First-principles data

| crystal | symmetry | method | calculated energy gap [eV] | lab value |
|---|---|---|---|---|
| sinhalite (MgAlBO4) | - | DFT-HSE06 | 8.3 | - |
| tetragonal SrSnO3 | I4/mcm | DFT-HSE06 | 3.5 | SrSnO3 (Pnma): band gap 4.16 eV |
| Si2AsPCl2 | P2_1 | PBE0 | 3.9 | - |
| BaGeSi5N8 | Cm | DFT-HSE06 | 4.6 | - |
| MnAlSi62 (manganese aluminum silicide) | R3m | DFT-HSE06 | 0.4 | - |
| Cs6As2Se7 | P21 | HSE06+D3 | 1.9 | - |
| CdIn2GeAs4 | I-42m | DFT-HSE06 | 0.5 | - |
| LaPaO4 | R-3m | DFT-r2SCAN | 3.6 | - |
| double perovskite Ba2YBiO6 | Fm-3m | DFT-HSE06 | 4.0 | - |
| Ga2O3 | C2/m | DFT-HSE06 | 3.4 | Ga2O3 (phase not stated): band gap 4.8 eV (native surface oxide on Ga) |
| ordered AlSe0.5S0.5 | R3m | DFT-HSE06 | 2.2 | - |
| CsAlTh2Ti2O10 | P2_1/c | DFT-r2SCAN | 3.5 | - |
| K2ThOs4Si2P2 | I4/mmm | DFT-r2SCAN | 0.0 | - |
| MgAl2Te4 (magnesium aluminum telluride) | Pc | DFT-HSE06 | 2.8 | - |
| K2HgSnS4 | I-42m | DFT-HSE06 | 3.0 | - |
| GaMoTe3 (gallium molybdenum telluride) | P3 | DFT-HSE06 | 1.4 | - |